- LiFeN in P63mc: DFT (PBEsol) minimum optical phonon frequency ω_min at the Γ point (imaginary modes negative) 62.02 cm-1
- SiGe in Pmm2, +0.8% biaxial strain in the (001) plane: DFT (PBE) longest Ge bond length in the first coordination shell 2.488 Å, out-of-plane strain normal to (001) -0.566 %